{"formula": "ZnAl2S4", "sg": "Fd-3m", "case": "(111) surface, ending in half a plane of Al over S", "xc": "r2SCAN", "surface energy [J/m2]": 0.72}
{"formula": "C12H10Eu2O16(010) surface", "sg": "P-1", "case": "top layer O, then O and EuH", "xc": "r²SCAN+rVV10", "surface energy [J/m2]": 0.68}
{"formula": "YMoC2", "sg": "Pnma", "case": "(001) surface, ending in C over Mo", "xc": "r2SCAN", "surface energy [J/m2]": 1.77}
{"formula": "Mg2CdO3", "sg": "P-3m1", "case": "(10-11) surface, ending in half a plane of Cd over O", "xc": "r2SCAN", "surface energy [J/m2]": 1.35}